Calculated properties

We ran r²SCAN+rVV10 on ilmenite-type CuVO₃ (space group R3̄) and found that its E_form is -1.98 eV/atom.
We ran r²SCAN0 on CuMgVO4 (space group Cmcm) and found that its E_form is -2.33 eV/atom.
When monoclinic Rb₂B₂Se₇ (space group C2/c) is calculated with DFT-r2SCAN, the E_form is -0.62 eV/atom.
When tetragonal HfRh₂Au (space group P4/mmm) is calculated with DFT-r2SCAN, the E_form is -0.75 eV/atom.
We ran DFT-r2SCAN on Li2Cu7Zn3 (space group Fmmm) and found that its E_form is -0.09 eV/atom.
We ran DFT-r2SCAN on tetragonal Ba₅Ga₂Bi (space group I4/mcm) and found that its E_form is -0.64 eV/atom.
We ran DFT-r2SCAN on B20 RuGe and found that its E_form is -0.26 eV/atom.
When cubic Sc₄Pt₃Ga (space group Im3̄m) is calculated with DFT-r2SCAN, the E_form is -1.15 eV/atom.